DFT results

Calculations on Zn<sub>5</sub>Mg<sub>3</sub>S<sub>5</sub>Te<sub>3</sub> (P3m1) with r2SCAN meta-GGA yield a lowest optical phonon at the zone centre (negative if imaginary) of 20.98 cm⁻¹, a mean lattice thermal conductivity at 300 K of 5.207 W/(m K), a lattice thermal conductivity across the c axis at 300 K of 6.538 W/(m K), a lattice thermal conductivity along the c axis at 300 K of 2.546 W/(m K) and a mean lattice thermal conductivity at 300 K with a single isotope of each element of 5.370 W/(m K).
Calculations on ZnCuNiSr (R3m) with PET-OMat-S (machine-learned potential) yield a lowest optical phonon at the zone centre (negative if imaginary) of 67.60 cm⁻¹.
Calculations on Al<sub>2</sub>PbSi<sub>2</sub>O<sub>8</sub> (P-3) with DFT (PBEsol) yield a lowest optical phonon at the zone centre (negative if imaginary) of 67.39 cm⁻¹, a mean electronic relative permittivity of 3.071, a long-wavelength refractive index (mean over directions) of 1.752 and a birefringence (extraordinary less ordinary index) of 0.009.
Calculations on GaCdPt<sub>2</sub> (P4/mmm) with HSE06 hybrid DFT yield a lowest optical phonon at the zone centre (negative if imaginary) of 61.22 cm⁻¹.
With r2SCAN meta-GGA, we obtain for In<sub>2</sub>Al<sub>3</sub>As<sub>3</sub>Bi<sub>2</sub> (R3m) (constrained to the In<sub>2</sub>Al<sub>3</sub>As<sub>3</sub>Sb<sub>2</sub> lattice) a lowest optical phonon at the zone centre (negative if imaginary) of 17.46 cm⁻¹.
Calculations on BClBrI (P21/m) with PET-MAD-S 1.6+D3(BJ) (machine-learned potential) yield a lowest optical phonon at the zone centre (negative if imaginary) of 17.22 cm⁻¹.
With r2SCAN meta-GGA, we obtain for Zn<sub>3</sub>Co<sub>6</sub>Si<sub>2</sub>Ge (Cmmm) a lowest optical phonon at the zone centre (negative if imaginary) of 130.8 cm⁻¹.
With r2SCAN meta-GGA, we obtain for gamma′-trinickel aluminide (uniaxial strain ∥ [001]: +2%) a lowest optical phonon at the zone centre (negative if imaginary) of 213.5 cm⁻¹.
Calculations on Pb<sub>3</sub>Si<sub>5</sub>Ge<sub>8</sub> (R3m) with r2SCAN meta-GGA (remark: metallic, and in good metals electrons carry most of the heat; the lattice part leaves out scattering by electrons, so may be too high) yield a lowest optical phonon at the zone centre (negative if imaginary) of 23.23 cm⁻¹, a mean lattice thermal conductivity at 300 K of 11.10 W/(m K), a lattice thermal conductivity across the c axis at 300 K of 13.99 W/(m K) and a mean lattice thermal conductivity at 300 K with a single isotope of each element of 12.19 W/(m K).
Calculations on HgCd<sub>3</sub>S<sub>2</sub>Se<sub>2</sub> (R3m) with DFT (PBEsol) yield a lowest optical phonon at the zone centre (negative if imaginary) of 23.92 cm⁻¹.
Calculations on anti-Ruddlesden-Popper Na<sub>4</sub>OI<sub>2</sub> with DFT (PBEsol) yield a lowest optical phonon at the zone centre (negative if imaginary) of 51.18 cm⁻¹, a mean electronic relative permittivity of 3.558, a mean lattice thermal conductivity at 300 K of 1.169 W/(m K), a lattice thermal conductivity across the c axis at 300 K of 1.372 W/(m K), a lattice thermal conductivity along the c axis at 300 K of 0.762 W/(m K) and a mean lattice thermal conductivity at 300 K with a single isotope of each element of 1.169 W/(m K).
Calculations on Ti<sub>2</sub>NbC<sub>2</sub>N (Amm2) with r2SCAN meta-GGA yield a lowest optical phonon at the zone centre (negative if imaginary) of -33.63 cm⁻¹.
With PET-OMAD-S (machine-learned potential), we obtain for Ru<sub>2</sub>Ti (P-6m2) a lowest optical phonon at the zone centre (negative if imaginary) of -56.26 cm⁻¹.
With r2SCAN meta-GGA, we obtain for Hg4SSe2Te (R3m) a lowest optical phonon at the zone centre (negative if imaginary) of 15.49 cm⁻¹.
Calculations on IrNaK<sub>2</sub>H<sub>6</sub> (Fm-3m) ((110) in-plane biaxial strain of +0.8%) with r2SCAN meta-GGA yield a lowest optical phonon at the zone centre (negative if imaginary) of 121.9 cm⁻¹, a mean electronic relative permittivity of 3.211 and a long-wavelength refractive index (mean over directions) of 1.792.
Calculations on hexagonal boron nitride (+1% axial strain along [11-20] at fixed cross-section) with rev-vdW-DF2 yield a lowest optical phonon at the zone centre (negative if imaginary) of 49.34 cm⁻¹.
With HSE06 hybrid DFT, we obtain for AlCuNiZr (P-3m1) a lowest optical phonon at the zone centre (negative if imaginary) of 123.6 cm⁻¹.
Calculations on Be<sub>2</sub>SeTe (I-42d) with DFT (PBEsol) yield a lowest optical phonon at the zone centre (negative if imaginary) of 109.8 cm⁻¹, a mean electronic relative permittivity of 6.953, a long-wavelength refractive index (mean over directions) of 2.637 and a birefringence (extraordinary less ordinary index) of 0.004.
With PET-OMat-S (machine-learned potential), we obtain for CaPdGa2Sn (I4mm) a lowest optical phonon at the zone centre (negative if imaginary) of 62.05 cm⁻¹.
With HISS, we obtain for NiCo<sub>2</sub>YB (P4/mmm) (remark: doubtful: a missing or small moment may come from starting with too little spin, or none) a lowest optical phonon at the zone centre (negative if imaginary) of 123.4 cm⁻¹.
With HSE06 hybrid DFT, we obtain for GaKGeS<sub>4</sub> (I-4) (constrained to the KGaSnS<sub>4</sub> lattice) a lowest optical phonon at the zone centre (negative if imaginary) of 71.87 cm⁻¹.
Calculations on AgLiPtSb (F-43m) with HSE06 hybrid DFT yield a lowest optical phonon at the zone centre (negative if imaginary) of 99.06 cm⁻¹.
Calculations on Mg<sub>3</sub>BeTe<sub>3</sub>S (Cm) with PET-OMat-S (machine-learned potential) yield a lowest optical phonon at the zone centre (negative if imaginary) of 66.46 cm⁻¹.
With r2SCAN meta-GGA, we obtain for BeAl2Te3Se (P1) (+1.5% uniaxial strain along [100]) a lowest optical phonon at the zone centre (negative if imaginary) of 78.37 cm⁻¹, a mean electronic relative permittivity of 6.748 and a long-wavelength refractive index (mean over directions) of 2.598.